First-principles data

1. BaPb2F6 (barium lead fluoride) (I4/mmm, No. 139): HSE06 calculated least direct gap 6.09 eV, density 6.70 g/cm³, energy above competing phases 5 meV/atom
2. GeBrF (Pna2_1, No. 33): HSE06 calculated least direct gap 4.41 eV
3. ordered Ba0.5Ca0.5Te (R-3m, No. 166): HSE06 calculated least direct gap 2.94 eV
4. LuHS (P-6m2, No. 187): r2SCAN calculated least direct gap 2.42 eV
5. CaYbF4 (calcium ytterbium fluoride) (P4/nmm, No. 129): HSE06 calculated least direct gap 2.27 eV
6. TlSb(AsO4)2 (P-3): HSE06 calculated least direct gap 4.54 eV
7. Li6CaPb2O6 (lithium calcium lead oxide) (R-3, No. 148): HSE06 calculated least direct gap 3.41 eV
8. silicon(IV) sulfide (SiS2) (P-4m2, No. 115): HSE06 calculated least direct gap 3.16 eV